Computed values

PdAg2S [Cmcm], (530) surface | DFT (r2SCAN) | surface formation energy: 0.71 J/m^2
NaBiCd₄O₄(BO₃)₂(110) surface [Pnma, no. 62] | DFT (r2SCAN) | surface formation energy: 0.79 J/m^2
CoAl(111) surface [P2₁3, no. 198] | DFT (r2SCAN) | surface formation energy: 2.23 J/m^2
GaSnTaO₆(110) surface [P4₂nm, no. 102] | DFT (r2SCAN) | surface formation energy: 1.13 J/m^2
Ta2Co2AlSb [I-42d], (001) surface, no spin | r²SCAN+rVV10 (remark: may be polar) | surface formation energy: 2.94 J/m^2
HfNiAl(001) surface [Imma, no. 74], without spin polarization | DFT (r2SCAN) | surface formation energy: 2.37 J/m^2
Zr₃Si(100) surface [P4₂/n, no. 86] | DFT (r2SCAN) | surface formation energy: 1.95 J/m^2
AlWO3(OH)3 [P63], (10-10) surface | r²SCAN+rVV10 | surface formation energy: 0.79 J/m^2